{"formula": "Fe3Pt2Ni", "sg": "C2/m", "xc": "HSE", "calculated band gap [eV]": 0.00}